r2SCAN meta-GGA run on Cu1 S5 Sr2 U1 (Cmc21) finished: net spin moment = 0.00 μ_B/atom
r2SCAN meta-GGA run on Al1 Au6 Mg2 (P42/mnm) finished: enthalpy of formation = -0.44 eV atom⁻¹
r2SCAN meta-GGA run on BaS4O13 (C2/c) finished: C11 = 34.1 GPa, C12 = 10.8 GPa, C13 = 21.8 GPa, C22 = 30.3 GPa, C23 = 21.0 GPa, C33 = 42.4 GPa
r2SCAN meta-GGA run on Co2 Mg1 Zr2 (P4/mbm) finished: worst-axis resistivity scaling figure of merit ρ_0 × λ = 21.0 ×10⁻¹⁶ Ω m²